## initially clean buckled-dimer Si(100)-p(2×2) with 10.2 Cl atoms added per nm², one impact of a neutral 25 eV H atom, normal incidence, aim point 0.1 Å from the highest-lying Si, line–atom distances 1.85 Å (Cl, 1.0 Å above top) and 0.10 Å (Si, at top), 0 K slab, at the peak of the force on the projectile
r²SCAN+rVV10 on r²SCAN geometries results
remark: not checked against measurements; the pseudopotentials make the closest collision's repulsion too low; one trajectory, not a mean
potential energy change ΔE_pot from the resting slab and far-off projectile: 23.38 eV